Calculated properties

When Ca2SiO4 (β, P21/c) is measured, the linear thermal expansion coefficient is 14.4 10⁻⁶/K (mean). Calculations on γ-Ca2SiO4 (Pnma) with fully quasi-harmonic phonons in HSE06 (with r2SCAN's k-mesh correction) yield a mean linear thermal expansion at 300 K in the full quasi-harmonic approximation by HSE06 of 9.1 10⁻⁶/K.
Calculations on double perovskite barium manganese tungstate with r2SCAN+U, with HSE06's ε∞ yield a highest vibration at Γ, with the longitudinal shift of 815 cm⁻¹ and a largest principal refractive index of 2.09.
With r²SCAN, we obtain for the (131̄) facet of monoclinic GaTi₂Si₃ (C2) a surface energy of 1.64 J/m².
With r²SCAN, we obtain for rhombohedral Ti₅CN₄ (R3̄m) a ratio of the second-greatest to the greatest of the three principal plasma energies of 1, a share of sunlight that a flat surface absorbs of 34 %, a transmittance of daylight through a film 10 nm thick of 65 %, a plasmonic quality −ε1/ε2 at 633 nm of 1.18, a reflectance at 633 nm of 60 % and a contrast of the reflectance between polarisations at 633 nm of 9 points.
Calculations on LiV4O5F7 (P1) (element: V) with r2SCAN+U (U by linear response) yield a band gap by r2SCAN+U, with its own U and no V of 2.51 eV.
Calculations on orthorhombic AlMg₂AgS₄ (Pmn2₁) with HSE yield a volume of 22.2 Å³ per atom.
Calculations on the (100) surface of ZrTi2Ni (Cmcm) (no spin) with r²SCAN yield a work function of 3.91 eV.
Calculations on tetragonal Zr₅BN₄ (I4/m) with r²SCAN yield a density of 6.92 g/cm³, an energy above competing phases of 19 meV/atom, a cohesive energy of 7.09 eV/atom and a states at Fermi level of 0.27 per eV per atom.